Simulation summary

1. Ru in P6_3/mmc, Al impurity on the (0001) surface, terrace adsorption of atomic Al at the hcp hollow, line density 1/(8.1 Å) parallel to the close-packed B ledge (triangular riser), unreconstructed (01-19) vicinal face, terraces of mean width 10.5 Å bounded alternately by A and B ledges: GGA-PBEsol Δz above the unrelaxed top layer of the terrace 1.83 Å, minimum Al-Ru distance 2.47 Å
2. Cu in Fm-3m, Ru impurity on the (111) surface, stepped (557) surface, unreconstructed, close-packed {100}-faceted steps, 12.4 Å terraces, atomic Ru adsorbed at hcp terrace sites 7.6 Å apart parallel to the step: GGA-PBEsol Δz above the unrelaxed top layer of the terrace 1.77 Å, minimum Ru-Cu distance 2.38 Å